Calculated properties

1. P2/c ScNbO4(010) on Cmc21 Ge2ON2(010): r2SCAN+rVV10 work of separation 2.10 J/m2, minimum distance across the interface d<sub>min</sub> 1.85 Å, interface dipole -1.54 eV